Simulation summary

Calculations on Zn(Sn) in rutile tin dioxide [P42/mnm] (charge +1, spin 3/2, about Cs symmetry, nucleus: Sn with 6 O at 2.03 to 2.07 Å, 4.71 Å from the atom with the most spin, mean of 2 alike) with HSE06 (remark: a lower, rearranged state exists; the isotropic part lacks core polarization) yield a principal ¹¹⁹Sn hyperfine coupling constant of smallest magnitude of 7.09 MHz, an intermediate-magnitude principal component of the tin-119 hyperfine interaction of 7.31 MHz and a tin-119 hyperfine tensor eigenvalue with the largest absolute value of 7.54 MHz.